Computed values

Calculations on a regular Ga–O bond near the a-SiO₂/β-Ga₂O₃(-201) interface (0.0 Å into the β-Ga2O3 from interface 1, total charge 0, reaction: Ga-O + HF → Ga-F + H-O) with HISS + transition-state theory with a kT/h prefactor (remark: one path at one site in one model; a route with other bond changes is lower; may include a change elsewhere in the stack; not checked against measurements) yield an order of magnitude, log10(k/s⁻¹), of the forward rate with zero-point vibrational energy correction at 125 °C of -3.9, an order of magnitude, log10(k/s⁻¹), of the forward rate with zero-point vibrational energy correction at 400 °C of 3.2, a base-10 logarithm of the reverse rate constant (s⁻¹) including zero-point energy at 125 °C of -2.5 and a base-10 logarithm of the reverse rate constant (s⁻¹) including zero-point energy at 400 °C of 4.0.

Calculations on a Zn atom (bonded to 4 O; to 5 O without the defect; 3.45 Å from the defect) at an O vacancy with one H 2.5 Å away (charge -1; as H on metal; the missing O was bonded to 2 In and 2 Zn; the metals nearest to the vacant site are In at 1.6 Å, In at 1.9 Å, In at 2.5 Å, Zn at 2.5 Å and Zn at 2.8 Å) in amorphous In-Ga-Zn oxide (In:Ga:Zn = 5:1:6) with HSE06 on r2SCAN geometries (remark: such values missed their lab check; a learned potential made the glass; it may ionize in a larger cell; metals trap two of the electrons, and in HSE06 such forms are almost never as stable as charge +1; includes a lasting rearrangement of the glass) yield a ⁶⁷Zn quadrupole coupling constant (C_Q) of 17.4 MHz.

With HSE06 ΔSCF on r2SCAN geometries, we obtain for the Mg(Si)-Naᵢ associate in alpha-quartz O₂Si in P3₂21, #154 (charge -1, atom: Na with 7 O at 2.14 to 2.74 Å and 1 Mg at 2.63 Å, part of the defect) (remark: such values missed their lab check, which had only other elements) a Na 1s core-level binding energy shift relative to interstitial Na in charge state +1 of -2.58 eV.

With r2SCAN, we obtain for diffusion of the interstitial B along the Σ5 (210)[001] symmetric tilt grain boundary in fluorite NiSi2 (remark: not checked against measurements; some host atoms leave their sites in the lowest form) an energy change on moving the defect from bulk NiSi₂ to the boundary (negative if energetically favourable) of -3.56 eV.

Calculations on C_O defect near the interface between amorphous HfO₂ and the amorphous In₃GaZn₂O₈ beneath it (6.4 angstroms inside the In₃GaZn₂O₈ (amorphous) from interface 2) with HSE06 (remark: one site in one model; shallow levels aren't counted; includes a wider rearrangement of the stack) yield an energetically favored charge state with the Fermi level at the top of the valence band of amorphous In₃GaZn₂O₈ of 6 e and a stable defect charge for the Fermi level at the bottom of the conduction band of amorphous In₃GaZn₂O₈ of 4 e.

Calculations on an O atom (bonded to 2 Ga and 1 Zn; 3.84 Å from the defect) at interstitial H (charge -1; as a hydroxyl; nearest metals Zn at 2.5 Å, Zn at 2.5 Å, Zn at 3.3 Å, Zn at 3.4 Å and Zn at 3.6 Å) in amorphous Ga-Zn oxide (Ga:Zn = 1:5) with LAK on r2SCAN geometries (remark: such values missed their lab check; a learned potential made the glass; it may ionize in a larger cell; metals trap two of the electrons, and in HSE06 such forms are almost never as stable as charge +1) yield a ¹⁷O quadrupolar coupling constant C_Q of 4.19 MHz.

With harmonic transition-state theory on rev-vdW-DF2, we obtain for the reaction CCCHC(C)O* → CCCHCC* + O* on Al/Cu-terminated θ-CuAl2(101) (remark: this method missed its lab check on barriers; the surface itself rearranges; a much lower path may exist) a log10 k_fwd (s⁻¹) at 200 °C of 0.5, a log10 k_fwd (s⁻¹) at 300 °C of 2.8, a log10 k_fwd (s⁻¹) at 400 °C of 4.3 and a log₁₀(k_−1/s⁻¹), reverse step, per site with θ = 1 for each reacting adsorbate, T = 300 °C of -4.6.

Calculations on CH₄ on OH/H-terminated GaN(10-10), one OH per top Ga and one H per top N (molecularly adsorbed at 1.01 per nm²) with RPBE-D3//r2SCAN+rVV10 (remark: not checked against measurements) yield an adsorption energy E_ads (negative = exothermic) of -0.20 eV.

With HSE06, we obtain for the As(Ga)-Ga(As) associate in zinc-blende AsGa in F-43m, #216 (charge -1, spin 1/2, about C3v symmetry, nucleus: Ga with 4 As at 2.45 to 2.46 Å, 6.11 Å from the atom with the most spin, mean of 6 alike) (remark: this charge is never the stable one) a Voronoi atomic spin population ρ of 0.009 electrons, a local s-channel spin population (PAW-sphere projection) of 0.004 electrons and a site-projected net spin of p character (PAW sphere) of 0.004 electrons.

Calculations on the Y(Hf)-Hᵢ associate in monoclinic HfO₂ in P2₁/c, #14 (spin magnetic moments of 1 and 0 μB in charge states -1 and -2, respectively, metastable in charge state -2) with r2SCAN (remark: one charge is never the lowest (negative U); the pair isn't bound at some charges; one charge would lose its carrier to a band; from an extrapolated curve; such barriers missed their lab check, and real ones can be far lower) yield a Marcus electron-capture barrier, q = -1 of 0.32 eV.

Calculations on perovskite CaTiO3 with 2 Bi for Ca and 2 Sc for Ti in 8 formula units (one quasi-random cell, stress-free, space group P1, pseudocubic axes a ≤ b ≤ c) with r2SCAN+rVV10 (remark: not checked against measurements; the perovskite cell's tilts and polarity may come from its cation order; the cell is polar, so this may be a frozen ferroelectric's response; includes local shifts around the defects) yield an ionic polarisation using formal charges of 17.0 μC/cm².

Calculations on a surface Ni atom (bonded to 4 Si, and to N of the adsorbate; 0.4 Å above the adsorbate-free surface's top heavy atom) beside intact adsorbed Ta(NMe2)5 on clean (010) face of orthorhombic NiSi (Pnma, shortest axis b) (at a coverage of 0.44/nm²) with r2SCAN ΔSCF on r2SCAN+rVV10 geometries (remark: its lab check passed, but had no case like this; the thin slab distorts; the surface is metastable, as it has a lower form; its calibration, in a metal, may not carry over; at best metastable, as a reacted form is lower) yield a Ni 2p3/2 core-level binding energy relative to EF (calibrated against one experimental peak) of 852.94 eV.

Calculations on an ordered monolayer of the carboxylic acid C9H18O2 (R-COOH → RCOO* + ½ H2, R = octyl) on clean θ-TaN(0001) slab terminated in Ta (3.84 molecules/nm², 2 per cell) with BEEF-vdW on rev-vdW-DF2 geometries (remark: not checked against measurements) yield a substrate workfunction (WF) before SAM deposition of 5.25 eV.

Calculations on the Si(Zr)-Ti(Zr) associate in monoclinic O₂Zr in P2₁/c, #14 (charge -1, spin 1/2, about C1 symmetry, nucleus: O with 1 Si at 1.65 Å, 1 Ti at 2.03 Å and 1 Zr at 2.10 Å, 2.03 Å from the atom with the most spin) with HSE06 yield an isotropic ¹⁷O HFCC of 2.69 MHz, an A_dip(¹⁷O) (A∥ = A_iso + 2A_dip) of -1.07 MHz, a ¹⁷O quadrupolar coupling constant CQ of 2.02 MHz, a ηQ of 0.50, a Voronoi atomic spin population ρ of 0.007 electrons and a site-projected net spin of p character (PAW sphere) of -0.003 electrons.

Calculations on atomic iodine adsorbed on the Si-terminated (10-12) surface of NbSi₂ with 3.9 preadsorbed N(CH₃)₂ per nm² (1.53 nm² of surface per periodic cell) with r2SCAN+rVV10//rev-vdW-DF2 (remark: the same calculation in rev-vdW-DF2 missed its lab check on clean surfaces) yield an E_ads (negative if bound) of -2.56 eV and a change in adsorbate binding energy from the clean surface (positive = weakened, negative = strengthened) of 0.33 eV.

Calculations on a slab model of the tetragonal ZrO₂ (101) surface (P42/nmc, free-standing, 6 cation layers) (1×2 surface cell of 91 Å² with 1 Si on Zr sites in the outermost cation layer, unterminated, Miller indices referred to a 3.6 × 3.6 × 5.2 Å cell) with PBEsol on r2SCAN+rVV10 geometries (remark: the same calculation in r2SCAN+rVV10 missed its lab check) yield a segregation energy relative to the film center (negative = favorable) of -0.187 eV per Si.

Calculations on an added sulfur atom in amorphous Ti₃₇Al₂₇C₃₆ (in one cell, at the highest saddle of the easiest endless path, with nearby atoms Al 2.39, Al 2.41, Ti 2.45, Ti 2.45, Ti 2.55, Al 2.74 Å away, without zero-point energy) with RPBE on rescaled r2SCAN geometries (remark: not checked against measurements; a most stable site has a host atom moved to another place, and a lower one may have been missed; for H in metallic glasses such barriers are mostly above the measured ones; a learned potential made the glass) yield a diffusivity activation energy (Ea) of 1.53 eV.

With ωB97X-D3(BJ), we obtain for an intermediate local minimum on the potential energy surface of the gas-phase protolysis W(NH₂)₂Cl₄ + NH₃ → W(NH₂)₃Cl₃ + HCl (S = 0, reacting bonds present: only the original H-N and the newly formed W-N) a H–Cl separation for the bond created by the reaction of 2.11 Å and a Mayer bond order of the new H–Cl bond made by the reaction of 0.23.

With DD-RSH-CAM, we obtain for the point defect Bi(Sb) in zinc-blende AlSb an only stable charge state of 0.00 e.

With HSE06 on r2SCAN geometries, we obtain for a Zn atom (bonded to 5 O; 2.79 Å from the defect) at interstitial H (charge -1; as a hydroxyl; nearest metals In at 2.4 Å, In at 2.7 Å, In at 2.7 Å, In at 2.8 Å and Zn at 2.8 Å) in In-Zn-O in the amorphous phase (In:Zn at. ratio 2:1) (remark: such values missed their lab check; a learned potential made the glass; the structure isn't a minimum in HSE06; it may ionize in a larger cell; metals trap two of the electrons, and in HSE06 such forms are almost never as stable as charge +1) a ⁶⁷Zn quadrupole coupling constant (C_Q) of 12.6 MHz.

With HSE06, we obtain for the La(Hf)-Y(Hf) associate in hafnon (HfO₄Si) (charge 0, spin 1, about C1 symmetry, nucleus: Y with 8 O at 2.19 to 2.60 Å, part of the defect, 5.77 Å from the atom with the most spin) (remark: the defect's images may have set the spin's place; the isotropic part lacks core polarization) a ⁸⁹Y isotropic hyperfine coupling constant of 4.27 MHz and an axial component b of the ⁸⁹Y hyperfine tensor (where A∥ = a + 2b) of -0.95 MHz.

With PBEsol ΔSCF on r2SCAN+rVV10 geometries, we obtain for an F atom (in ClF2; bonded to Cl, and to Zn of the surface) of reacted ClF3 (split into ClF2 (on O and Zn) and F (on Zn)) on hydroxylated wurtzite ZnO(0001) (5.6 bridging OH/nm²) (at a coverage of 0.92/nm²) (remark: its lab check passed, but had no case like this; the slab has an unscreened polarization field; the slab's own field lowers the top's lines by roughly 0.2 eV against the substrate's; other products may be lower; less sure, as electrons probably drifted into a level that the hole pulls down) an EB(F 1s) (adsorbate-free surface E_vac = 0, calibrated to one experimental line) of 687.54 eV.

Calculations on SrF2 in Fm-3m (fluorite-type structure, in tension along [100], other stresses relaxed) with RPBE (remark: past the first instability in r2SCAN) yield a true tensile stress σ at ε = 32.5% of 23.6 GPa, a true tensile stress σ at ε = 35% of 24.5 GPa, a true tensile stress σ at ε = 37.5% of 25.2 GPa, a true tensile stress σ at ε = 40% of 25.8 GPa, a true tensile stress σ at ε = 42.5% of 26.2 GPa and a true tensile stress σ at ε = 45% of 26.4 GPa.

Calculations on the surface reaction AlCl₃(ads) → AlCl₂(ads) + Cl(ads) on Al₃Sc(111) (Al/Sc termination, Al precoverage 16.4 nm⁻²) (1.16 nm² of surface per periodic cell) with RPBE//rev-vdW-DF2 (remark: the surface itself rearranges; an adsorbed state may be short-lived; further bonds break past the saddle) yield an activation energy from the adsorbed reactant of 0.43 eV.

With LDA on r2SCAN+rVV10 geometries, we obtain for a free-standing (101) film of 6 cation layers cut from tetragonal (P42/nmc) Hf0.5Zr0.5O2 (indexed on a 3.6 × 3.6 × 5.2 Å cell, Hf and Zr in alternate planes, bare, doped with 1 La for Hf and 1 F for O per 45 Å² cell, dopants in the second cation layer) (remark: not checked against measurements; includes a move of the F to the surface) a La doping energy relative to hexagonal La₂O₃ and HF as reactants and monoclinic HfO₂ and H₂O as products of -1.195 eV per La and an E_vac offset change vs. undoped film (dopant-side face − far face) of -0.15 eV.

With r2SCAN, we obtain for Cl on Al's site near Al on Ru's site in Ru2Al3 in I4/mmm a point-defect relaxation volume from a 245-site supercell calculation of 6.6 Å³, a minimum interatomic distance between the defect atom and Ru of 2.33 Å and a Bader charge of the Cl defect atom of -0.71 e.

With RPBE//rev-vdW-DF2, we obtain for the reaction N2H4* → NH2NH* + H* on Rh(111) precovered with 9.9 CO per nm² (1.01 nm² cell) (remark: not checked against measurements) a ΔE of reaction with adsorbates at infinite separation of 0.28 eV.

With rev-vdW-DF2, we obtain for the band of the symmetric Si-Cl stretch of Cl bonded to Si (mixed with the skeletal bend at Si bonded to Cl, two O and Si; one mode per cell) at the reacting site after the step O-H* + O-Si(SiCl3)Cl2* → (O)2Si(SiCl3)Cl* + HCl (earlier: Si2Cl6 binds at O-H and loses Cl as HCl; SiCl3 = trichlorosilyl) on amorphous InGaZnO₄ slab bearing 6.9 OH per square nanometer of surface (cell covering 1.2 square nanometres) (remark: not checked against measurements; one small patch, and a learned potential made the glass; the product may have lower forms; less sure, as it couples to atoms that were held) an IR intensity per cell with the field normal to the surface of 24 km/mol.

Calculations on thermal TiSi₂ ALD on Si-terminated C49-TiSi₂(021) (a < c < b) using TiF₄/SiH₃Cl cycles (doses: 10 Pa for 2 s then 100 Pa for 10 s, with 5 s purges) with a mean-field microkinetic model on optB88-vdW//rev-vdW-DF2 (worse than guessing on published processes) (remark: this model missed its lab check; some by-products' volatility is assumed; saturation is unsure, as dense layers rebuild the surface; self-limited growth; the amount may depend on the film's assumed reach) yield a net Si gain per ALD cycle at a substrate temperature of 200 °C of 8.0 atoms/nm², a net Ti gain per ALD cycle at a substrate temperature of 200 °C of 4.0 atoms/nm², a net Si gain per ALD cycle at a substrate temperature of 300 °C of 10 atoms/nm², a net Ti gain per ALD cycle at a substrate temperature of 300 °C of 5.2 atoms/nm², a net Si gain per ALD cycle at a substrate temperature of 400 °C of 5.6 atoms/nm² and a net Ti gain per ALD cycle at a substrate temperature of 400 °C of 2.8 atoms/nm².

With r2SCAN, we obtain for Cr at the Σ17 (530)[001] STGB in bcc Mo (A = 0.87 nm² per solute) (remark: this method missed its lab check) a segregation energy at the most stable site, relative to a substitutional site in bulk Mo (negative = favorable segregation) of -0.42 eV.

With HSE06, we obtain for a Si dangling bond (backed by three Si) with added S near the interface of SiO2 on Si0.75Ge0.25(001) strained to Si (0.8 Å into the Si0.75Ge0.25 from interface 2) (remark: one site in one model; the site was built around H, so may be tight; a lower structure may be missing; the passivant also bonds to other atoms; the defect moves or rebonds away from this site; a nearby site is lower; not checked against measurements) a passivation reaction energy (negative if exothermic) exchanging atoms with orthorhombic S8 (Fermi level at mid-gap of Si0.75Ge0.25) of -0.94 eV and a passivation reaction energy (negative if exothermic) from H2S, releasing H2 (Fermi level at mid-gap of Si0.75Ge0.25) of -0.51 eV.

Calculations on water attack on the SiN_x model cluster SiF₃-N(SiH₃)₂ in the aqueous phase with rupture of the Si–N bond (in water alone, 1 additional explicit solvent water, associative mechanism) with ωB97M-V/SMD//B3LYP-D4 (remark: this method missed its lab check; the vibrations don't confirm a saddle) yield a TS1 electronic energy relative to the free reactants (Si-O bond forms) of -18.1 kJ/mol.